## HCN adsorbed on Al/Cu-terminated θ-CuAl2(101)
rev-vdW-DF2 results
adsorption-induced change in zero-point energy: 0.05 eV
q_ads (Bader): -2.43 e
work function change upon adsorption at one adsorbate per 1.41 nm²: -0.10 eV
ω_max of the adsorbate (harmonic): 2960 1/cm